Q: What does r²SCAN give for BaCa3Ge2 (No. 26)?
A: The mean Bader charge on barium atoms is 1.11 e, the mean Bader charge on calcium atoms is 1.31 e and the mean Bader charge on germanium atoms is -2.52 e.

Q: What does r²SCAN give for TiW4 (C2/m)?
A: The mean Bader charge on titanium atoms is 1.21 e and the mean Bader charge on tungsten atoms is -0.30 e.

Task: estimate the r²SCAN+rVV10 result for Sr6N2Te3 (I4/mmm).
Answer: mean Bader charge on strontium atoms 1.42 e, mean Bader charge on nitrogen atoms -1.98 e and mean Bader charge on tellurium atoms -1.52 e

Task: estimate the r²SCAN+rVV10 result for NaZnSbS3 (No. 11).
Answer: mean Bader charge on sodium atoms 0.87 e, mean Bader charge on zinc atoms 0.94 e, mean Bader charge on antimony atoms 1.27 e and mean Bader charge on sulfur atoms -1.03 e